Calculated properties

Crystal & Symmetry & Functional & Modulus of rigidity [GPa] & Young modulus [GPa] \\
\hline
NbTaTi$_{2}$C$_{4}$ & I$\bar{4}$m2 & DFT-PBEsol & 220 & 531 \\
BiAu$_{17}$Ag$_{9}$ & Imm2 & DFT (r2SCAN) & 26 & 74 \\
AgCu$_{4}$Sc & F$\bar{4}$3m & DFT (r2SCAN) & 49 & 130 \\
YDy$_{3}$Se$_{6}$ & R3 & DFT (r2SCAN) & 24 & 65 \\
PdY & Pnma & DFT (r2SCAN) & 27 & 75 \\
Al$_{3}$YTe$_{6}$ & P2/m & r²SCAN+rVV10 & 14 & 37 \\
Sm$_{18}$Si$_{4}$As$_{17}$ & R$\bar{3}$m & DFT (r2SCAN) & 53 & 130 \\
V$_{3}$AlMg$_{2}$Ag$_{2}$O$_{12}$ & Cc & DFT-PBEsol & 38 & 104 \\
InLa$_{4}$RbTe$_{4}$ & P2/m & DFT-PBEsol & 19 & 48 \\
TiLaNaO$_{4}$ & P4/nmm & DFT (r2SCAN) & 55 & 144 \\
In2SbAs & I-42d & r²SCAN+rVV10 & 25 & 65 \\
Cu3Ge & Pm-3m & DFT (r2SCAN) & 50 & 134 \\
Pd$_{2}$CsAs$_{2}$ & Cmcm & DFT (r2SCAN) & 14 & 36 \\
Ta3PtGe2C & Fd-3m & DFT (r2SCAN) & 85 & 228 \\
AlGa$_{3}$O$_{6}$ & P$\bar{1}$ & DFT (r2SCAN) & 88 & 228 \\
Pd4Al3Ge & Im-3m & DFT (r2SCAN) & 45 & 124 \\